Calculated properties

r2SCAN+rVV10 run on RuCp2 adsorbed on bare NiSi(010), in the setting Pnma, whose b is the shortest axis, adsorbed as the whole molecule, 0.89 per square nanometre (remark: partly dissociated, with a bond stretched by over 18%; the thin slab distorts; the surface is metastable, as it has a lower form) finished: shortest bond from adsorbate Ru to surface Ni = 2.95 Å, shortest bond from adsorbate Ru to surface Si = 2.34 Å, shortest bond from adsorbate C to surface Ni = 2.31 Å, shortest bond from adsorbate C to surface Si = 1.99 Å, largest Δr(Ru–C) upon adsorption = 2.247 Å, maximum change in C–C bond length upon adsorption = 0.075 Å